DFT results

Ga2O3 in the amorphous state, Ga atom (bonded to 4 O; 3.79 Å from the defect) at an O vacancy (charge +2; the missing O was bonded to 3 Ga; nearest metals Ga at 2.2 Å, Ga at 2.3 Å, Ga at 2.7 Å, Ga at 3.3 Å and Ga at 3.8 Å)
functional: r2SCAN
remark: such values missed their lab check; a learned potential made the glass
⁷¹Ga C_Q: 30.2 MHz
η (EFG): 0.85

amorphous gallium-zinc oxide (5:1 Ga:Zn), Ga atom (bonded to 5 O at 1.89 to 2.13 Å), defect-free quenched configuration #1
functional: r2SCAN
remark: such values missed their lab check; a learned potential made the glass
⁷¹Ga C_Q: -17.7 MHz
η (EFG): 0.21

amorphous In-Ga-Zn oxide (In:Ga:Zn = 2:1:1), Ga atom (bonded to 4 O; 3.79 Å from the defect) at interstitial H (charge -1; as a hydroxyl; nearest metals In at 2.5 Å, Zn at 2.6 Å, Ga at 2.6 Å, In at 2.6 Å and In at 3.0 Å)
functional: LAK on r²SCAN geometries
remark: such values missed their lab check; a learned potential made the glass; it may ionize in a larger cell; metals trap two of the electrons, and in HSE06 such forms are almost never as stable as charge +1; includes a lasting rearrangement of the glass
⁷¹Ga C_Q: 7.7 MHz

InGaZnO4 in the amorphous state, Ga atom (bonded to 5 O; 2.51 Å from the defect) at interstitial H (charge -1; as a hydroxyl; nearest metals Ga at 2.5 Å, Ga at 2.5 Å, Zn at 2.6 Å, Zn at 3.0 Å and In at 3.3 Å)
functional: HSE06 on r²SCAN geometries
remark: such values missed their lab check; a learned potential made the glass; it may ionize in a larger cell; metals trap two of the electrons, and in HSE06 such forms are almost never as stable as charge +1; includes a lasting rearrangement of the glass
⁷¹Ga C_Q: -12.3 MHz

amorphous In-Ga-Zn oxide (In:Ga:Zn = 1:2:1), Ga atom (bonded to 4 O; 2.69 Å from the defect) at an O vacancy (charge +2; the missing O was bonded to 2 Ga and 1 Zn; nearest metals Zn at 2.1 Å, Ga at 2.7 Å, Ga at 2.9 Å, Ga at 3.3 Å and Ga at 3.3 Å)
functional: HSE06 on r²SCAN geometries
remark: such values missed their lab check; a learned potential made the glass; includes a lasting rearrangement of the glass
⁷¹Ga C_Q: -24.5 MHz

amorphous In-Ga-Zn oxide (In:Ga:Zn = 2:2:1), Ga atom (bonded to 4 O at 1.83 to 1.86 Å), defect-free, quenched sample 2
functional: r²SCAN with semicore states
remark: such values missed their lab check; a learned potential made the glass; the sign means little, as η is near 1
⁷¹Ga C_Q: 15.5 MHz

amorphous mixed oxide of indium, gallium and zinc in the atomic proportions 4:1:1, Ga atom (bonded to 6 O at 1.88 to 2.30 Å), defect-free quenched configuration #4
functional: r²SCAN with semicore states
remark: such values missed their lab check; a learned potential made the glass
⁷¹Ga C_Q: -23.7 MHz

amorphous In-Ga-Zn oxide (In:Ga:Zn = 5:1:3), Ga atom (neighbours O at 1.89, 1.91, 1.98 and 2.11 Å; H at 1.61 Å; nearest metal In at 2.99 Å; 1.61 Å from the defect) at an O vacancy holding one H (charge -1; as H on metal; the missing O was bonded to 1 Ga and 2 Zn; nearest metals In at 1.6 Å, In at 1.8 Å, Zn at 1.9 Å, Zn at 3.5 Å and In at 3.6 Å)
functional: r2SCAN
remark: such values missed their lab check; a learned potential made the glass; it may ionize in a larger cell; metals trap two of the electrons, and in HSE06 such forms are almost never as stable as charge +1
⁷¹Ga C_Q: 10.2 MHz
η (EFG): 0.82

amorphous mixed oxide of indium, gallium and zinc in the atomic proportions 3:1:1, Ga atom (bonded to 4 O; 3.50 Å from the defect) at an O vacancy holding one H (charge +1; as H on metal; the missing O was bonded to 3 In and 1 Ga; nearest metals Ga at 2.0 Å, In at 2.3 Å, In at 2.4 Å, In at 2.5 Å and In at 2.9 Å)
functional: HSE06 on r²SCAN geometries
remark: such values missed their lab check; a learned potential made the glass
⁷¹Ga C_Q: 34.3 MHz

amorphous mixed oxide of indium, gallium and zinc in the atomic proportions 1:3:2, Ga atom (bonded to 4 O; 3.57 Å from the defect) at interstitial H (charge -1; as H on metal; nearest metals Zn at 1.7 Å, Zn at 1.7 Å, Ga at 2.8 Å, Ga at 3.0 Å and Ga at 3.4 Å)
functional: r2SCAN
remark: such values missed their lab check; a learned potential made the glass; usually not the lowest form at this charge; the sign means little, as η is near 1
⁷¹Ga C_Q: 12.6 MHz
η (EFG): 0.95

amorphous Ga-Zn oxide (Ga:Zn = 2:1), Ga atom (neighbours O at 1.82, 1.87 and 1.89 Å; H at 1.57 Å; nearest metal Ga at 2.85 Å; 1.57 Å from the defect) at an O vacancy holding one H (charge +1; as H on metal; the missing O was bonded to 2 Ga and 1 Zn; nearest metals Ga at 1.8 Å, Zn at 2.0 Å, Ga at 2.5 Å, Zn at 3.1 Å and Ga at 3.3 Å)
functional: LAK on r²SCAN geometries
remark: such values missed their lab check; a learned potential made the glass
⁷¹Ga C_Q: 21.1 MHz
η (EFG): 0.70

amorphous In-Ga-Zn oxide (In:Ga:Zn = 1:4:1), Ga atom (bonded to 5 O at 1.89 to 2.04 Å), defect-free, quenched sample 2
functional: r²SCAN with semicore states
remark: such values missed their lab check; a learned potential made the glass
⁷¹Ga C_Q: -11.0 MHz

amorphous indium-gallium oxide (1:2 In:Ga), Ga atom (bonded to 5 O; 3.96 Å from the defect) at an O vacancy (charge 0; the missing O was bonded to 1 In and 3 Ga; nearest metals In at 1.8 Å, Ga at 1.9 Å, Ga at 2.3 Å, Ga at 2.3 Å and Ga at 3.2 Å)
functional: LAK on r²SCAN geometries
remark: such values missed their lab check; a learned potential made the glass
⁷¹Ga C_Q: -17.2 MHz

amorphous mixed oxide of indium, gallium and zinc in the atomic proportions 3:1:2, Ga atom (bonded to 4 O; 3.78 Å from the defect) at interstitial H (charge +1; as a hydroxyl; nearest metals In at 2.6 Å, In at 2.7 Å, In at 2.7 Å, Zn at 2.9 Å and Ga at 3.0 Å)
functional: LAK on r²SCAN geometries
remark: such values missed their lab check; a learned potential made the glass; the structure isn't a minimum in HSE06
⁷¹Ga C_Q: 21.2 MHz

amorphous indium-gallium oxide (1:1 In:Ga), Ga atom (bonded to 4 O; 3.69 Å from the defect) at an O vacancy holding one H (charge +1; as H on metal; the missing O was bonded to 3 In; nearest metals In at 2.0 Å, In at 2.1 Å, In at 2.5 Å, Ga at 3.2 Å and In at 3.5 Å)
functional: HSE06 on r²SCAN geometries
remark: such values missed their lab check; a learned potential made the glass
⁷¹Ga C_Q: 21.9 MHz

amorphous mixed oxide of indium, gallium and zinc in the atomic proportions 1:1:2, Ga atom (bonded to 4 O; 2.93 Å from the defect) at an O vacancy (charge 0; the missing O was bonded to 1 In, 1 Ga and 2 Zn; nearest metals Zn at 1.6 Å, Zn at 1.7 Å, In at 2.1 Å, Ga at 2.9 Å and Ga at 3.7 Å)
functional: r2SCAN
remark: such values missed their lab check; a learned potential made the glass; includes a lasting rearrangement of the glass
⁷¹Ga C_Q: 32.0 MHz
η (EFG): 0.27

amorphous indium-gallium oxide (1:5 In:Ga), Ga atom (bonded to 4 O and 1 H; to 4 O without the defect; 2.04 Å from the defect) at an O vacancy holding one H (charge -1; as H on metal; the missing O was bonded to 3 Ga; nearest metals Ga at 2.1 Å, Ga at 2.2 Å, Ga at 2.3 Å, Ga at 3.1 Å and Ga at 3.7 Å)
functional: LAK on r²SCAN geometries
remark: such values missed their lab check; a learned potential made the glass; metals trap two of the electrons, and in HSE06 such forms are almost never as stable as charge +1; includes a lasting rearrangement of the glass
⁷¹Ga C_Q: 19.1 MHz

amorphous mixed oxide of indium, gallium and zinc in the atomic proportions 1:3:6, Ga atom (bonded to 4 O at 1.78 to 1.91 Å), defect-free quenched configuration #2
functional: r2SCAN
remark: such values missed their lab check; a learned potential made the glass
⁷¹Ga C_Q: 18.0 MHz
η (EFG): 0.80